Calculated properties

formula & space group & system & theory & remark & result \\
\hline
cubic RuAl & Pm$\bar{3}$m, no. 221 & Ir$_{Ru}$ center & r²SCAN & not checked against measurements & Ir impurity formation energy, referenced to bulk Ir and bulk Ru -0.94 eV \\
Ni3Si & Pm-3m & Ag on Ni's site, rich limits set by the pure elements or spontaneous vacancies, ignoring other compounds & RPBE on r2SCAN geometries & not checked against measurements & solution energy of Ag under Ni-rich conditions, relative to bulk Ag 1.78 eV; solution energy of Ag under Si-rich conditions, relative to bulk Ag 1.22 eV \\
WSi2 & I4/mmm & interstitial Be & RPBE on r2SCAN geometries & not checked against measurements; may not be converged with the cell's size & solution energy of Be relative to bulk Be 2.41 eV \\
tetragonal Ta$_{4}$N$_{5}$ & I4/m, no. 87 & Cd$_{i}$ center & optB86b-vdW on r2SCAN geometries & not checked against measurements & solution energy of Cd relative to bulk Cd 4.30 eV \\
hexagonal TaN & P$\bar{6}$2m, no. 189 & I$_{i}$ center, I at its most stable position, relative to I2 gas & RPBE on rescaled r2SCAN geometries & not checked against measurements; the small cell strains the interstitial, raising its energy & energy of solution ΔE$_{sol}$ (ZPE not included) 12.31 eV; zero-point-corrected dissolution energy (zero-point term from r²SCAN) 12.35 eV \\
cubic PtAl$_{2}$ & Fm$\bar{3}$m, no. 225 & Hf$_{Al}$ center, Δμ$_{i}$ ≤ 0 and vacancy E$_{f}$ ≥ 0 as the only bounds on the rich limits, no limits from other compounds & optB86b-vdW on r2SCAN geometries & not checked against measurements & solution energy of Hf under Pt-rich conditions, relative to bulk Hf -0.87 eV; solution energy of Hf under Al-rich conditions, relative to bulk Hf 0.46 eV \\
hexagonal MoP & P$\bar{6}$m2, no. 187 & Pt$_{Mo}$ center, Δμ$_{i}$ ≤ 0 and vacancy E$_{f}$ ≥ 0 as the only bounds on the rich limits, no limits from other compounds & optB86b-vdW on r2SCAN geometries & not checked against measurements & solution energy of Pt under Mo-rich conditions, relative to bulk Pt 2.10 eV; solution energy of Pt under P-rich conditions, relative to bulk Pt 0.72 eV \\
one additional Rh atom in normal-density a-SiO$_{2}$ (bond-switching model) & - & defect charge -1, E$_{F}$ at mid-gap, mean over cells (lowest-energy site in each) & r2SCAN+rVV10 on r2SCAN geometries & not checked against measurements; the glass is a bond-switching model & solution energy relative to bulk Rh 5.29 eV; solution energy relative to a free rhodium atom -0.50 eV \\
vitreous La$_{2}$Si$_{2}$O$_{7}$ & - & one Ar atom, lowest-energy site in one cell, centered 1.57 Å from the nearest atom of the pristine glass, shortest contact Ar–O 3.03 Å & PBE0-D3(BJ) on r2SCAN+rVV10 geometries & not checked against measurements; a learned potential made the glass; bonds of the glass change & ΔE$_{sol}$ (free gas → dissolved state, negative if exothermic) 0.48 eV \\
orthorhombic Mo$_{2}$C & Pbcn, no. 60 & Sb$_{C}$ center, Δμ$_{i}$ ≤ 0 and vacancy E$_{f}$ ≥ 0 as the only bounds on the rich limits, no limits from other compounds & optB86b-vdW on r2SCAN geometries & not checked against measurements & solution energy of Sb under Mo-rich conditions, relative to bulk Sb 6.53 eV; solution energy of Sb under C-rich conditions, relative to bulk Sb 7.09 eV \\
orthorhombic RhSi & Pnma, no. 62 & Cd$_{Rh}$ center & optB86b-vdW on r2SCAN geometries & not checked against measurements & Cd impurity formation energy, referenced to bulk Cd and bulk Rh 2.67 eV \\
vitreous GeO$_{2}$ & - & one triplet O2 molecule, most stable location in one simulation box, center-to-nearest-atom distance in undisturbed glass: 2.76 Å, shortest O···O contact: 2.87 Å & rev-vdW-DF2 on r2SCAN+rVV10 geometries & not checked against measurements; a learned potential made the glass; the search can miss sites where the gas takes an electron or reacts & ΔE$_{sol}$ (free gas → dissolved state, negative if exothermic) -0.21 eV \\
an extra Ru atom in amorphous Sc2O3 & - & charge +2, Fermi level at mid-gap, mean over cells' lowest sites & HSE06 on r2SCAN geometries & not checked against measurements; a learned potential made the glass; the glass settled further in some cells & solution energy relative to a free ruthenium atom -3.28 eV \\
hexagonal NbSi$_{2}$ & P6$_{2}$22, no. 180 & Rh$_{Si}$ center & RPBE on r2SCAN geometries & not checked against measurements & Rh impurity formation energy, referenced to bulk Rh and bulk Si 1.03 eV \\
AuAl2 & Fm-3m & In on Al's site, rich limits set by the pure elements or spontaneous vacancies, ignoring other compounds & PBEsol on r2SCAN geometries & not checked against measurements & solution energy of In under Au-rich conditions, relative to bulk In -0.06 eV; solution energy of In under Al-rich conditions, relative to bulk In 0.62 eV \\
an extra Rh atom in amorphous Zr2Al2O7 & - & charge +2, Fermi level at mid-gap, mean over cells' lowest sites & HSE06 on r2SCAN geometries & not checked against measurements; a learned potential made the glass & solution energy relative to a free rhodium atom -2.71 eV \\